Nb6MoZn (I4/mmm) by PET-OMat-S (machine-learned potential) => V/N 17.6 A^3/atom
Co4Ni2AlIn5 (I4/mmm) by DFT-PBEsol => density of electronic states g(E) within roughly 0.4 eV on either side of the Fermi level 0.677 states/eV per atom
InB4P5 (R3m) by PET-OMat-S (machine-learned potential) => V/N 14.4 A^3/atom
AgZn3InTe5 (P1) by MACE-MPA-0 (machine-learned potential) => lowest optical phonon frequency at Γ (imaginary shown as negative) 33.37 1/cm
Ag2CuAl3 (P-3m1) by DFT (LDA) => calculated E_gap 0.00 eV
Ag2GeS2Te (Imm2), on the lattice of Ag2SnS2Te by DFT-HSE06 => calculated E_gap 0.81 eV
BaSrAg2S2Se (Cm) by vdW-DF3-opt2 => effective mass of electrons 0.24 m_e
YHfN2 (R-3m) by DFT-HSE06 => Debye characteristic temperature from elastic data 590.4 K
TiTa3N4 (P-6m2), on the lattice of TiMo3N4 by DFT-PBEsol => e-ph resistivity at room temperature (I ∥ ab) 19.68 μΩ·cm, phonon contribution to the c-axis resistivity at room temperature 208.2 μΩ·cm, electron-phonon mass enhancement parameter λ 0.400, electronic mean free path ℓ at room temperature 6.790 nm
K2Cd2OSe2 (C2/m), +1.5% biaxial strain in the (010) plane by DFT-HSE06 (remark: without LO-TO splitting) => top zone-centre optical mode 562 1/cm
CsRbTe2 (Pmc2_1) by MGGAC => calculated E_gap 1.79 eV
ZnH2CdO2Cl2 (P3m1) by DFT (LDA) => calculated E_gap 2.37 eV
Zn2P (Fm-3m) by r2SCAN+rVV10 => V/N 16.9 A^3/atom
CaO2 (C2/c) by G0W0+BSE => binding energy of the lowest zero-momentum exciton 2.018 eV, BSE refractive index at 589 nm 1.813 [experiment: CaO2 (tetragonal, I4/mmm): refractive index 1.895 (at 589 nm)]
TaVNbRu (Imma) by DFT-HSE06 => density of electronic states g(E) within roughly 0.4 eV on either side of the Fermi level 0.447 states/eV per atom, ω_max(Γ) of the simulation cell 294.9 1/cm, Ta2NbRu–V2NbRu mixing energy (P4/mmm endmembers as reference) 51.99 meV per atom
Ca2Cu2PAs (P-6m2) by DFT-PBEsol => lowest optical phonon frequency at Γ (imaginary shown as negative) 92.23 1/cm
RbO4Cl (I-42m) by DFT-HSE06 => enthalpy of formation -0.69 eV/atom [experiment: RbO4Cl (Pnma): formation enthalpy -434.4 kJ/mol (298.15 K)]
NaCaCoH6 (F-43m) by PET-OMat-S+D3(BJ) (machine-learned potential) => lowest optical phonon frequency at Γ (imaginary shown as negative) 182.8 1/cm
InScAl6N8 (P3m1) by DFT-HSE06 => calculated E_gap 2.63 eV
NiCu2 (P-62m) by DFT (LDA) (remark: doubtful: it includes the strain energy of another functional's geometry) => enthalpy of formation 0.07 eV/atom
Sr2Ag2AsPO8 (Amm2), -2% uniaxial strain along [010] by DFT-PBEsol => static relative permittivity 11.3
V2In2N (R-3m) by DFT-PBEsol (remark: doubtful: the cell is unstable against strain in DFT) => single-crystal elastic constant C11 41.68 GPa, single-crystal elastic constant C12 -73.88 GPa, single-crystal elastic constant C13 166.7 GPa, single-crystal elastic constant C33 212.0 GPa, single-crystal elastic constant C44 48.55 GPa
Ag2Te2Se (C2/m) by PET-MAD-S 1.6 (machine-learned potential) => lowest optical phonon frequency at Γ (imaginary shown as negative) 28.13 1/cm
Ca2SnSe4 (Pbam) by r2SCAN+D3(BJ)-ATM => enthalpy of formation -1.49 eV/atom